Computed values

crystal & case & theory & valence band maximum below the vacuum level [eV] \\
\hline
orthorhombic perovskite CaHfS3 & (100)-oriented surface, film thickness 3.5 Å & HSE06 hybrid DFT & 5.73 \\